Within r²SCAN+rVV10, AmRb2Cl5 (space group Pnma, #62) is found to have a Bader partial charge averaged over Rb sites of 0.86 e, a Bader partial charge averaged over Am sites of 2.03 e and a Bader partial charge averaged over Cl sites of -0.75 e. Within r²SCAN + SOC, Ba3GeS5 (space group Pnma, #62) is found to have a valence-band spin-splitting energy of 0.00 meV, a valence-band spin-splitting coefficient α of 0.00 eV Å, a conduction-band spin splitting of 0.00 meV and a conduction-band spin-splitting constant α of 0.00 eV Å. Within DFT (r2SCAN), RuNiMoW (space group Pmmm, #47) is found to have a formation enthalpy of 0.0 eV atom⁻¹. Mg3Fe2O7 (space group Cmc21) was studied in r²SCAN+U, where its hole effective mass along c equals 1.4 m_0, its hole effective mass along a equals 3.4 m_0 and its hole effective mass along b equals 13 m_0.